Within r2SCAN+D3(BJ), La2YF3At6 [Cm] is found to have a mean interatomic distance between lanthanum and its 3 nearest neighbouring atoms of 2.514 Å and a mean interatomic distance between yttrium and its 3 nearest neighbouring atoms of 2.338 Å.